Simulation summary

We ran PBEsol on HSE06 geometries on the Ca-Zr pair (Ca_Al–Zr_Al) in Al1 N1 (charge -1, spin 1/2, about Cs symmetry, nucleus: Al with 4 N at 1.87 to 1.92 Å, 3.0 Å from the atom with the most spin) (remark: the isotropic part lacks core polarization) and found that its ²⁷Al isotropic hyperfine coupling constant is 45.2 MHz and its ²⁷Al anisotropic hyperfine constant b (A∥ = a + 2b) is 0.45 MHz.
When the C-F pair (C_O–F_O) in α-Al2O3 (space group R-3c) (charge +1, spin 1, about C1 symmetry, nucleus: Al with 4 O at 1.80 to 1.91 Å, 1 F at 1.97 Å and 1 C at 2.09 Å, 2.09 Å from the atom with the most spin) is calculated with PBEsol on HSE06 geometries (remark: the ground state is unsure; the isotropic part lacks core polarization), the ²⁷Al isotropic hyperfine coupling constant is 46.4 MHz and the ²⁷Al anisotropic hyperfine constant b (A∥ = a + 2b) is 6.77 MHz.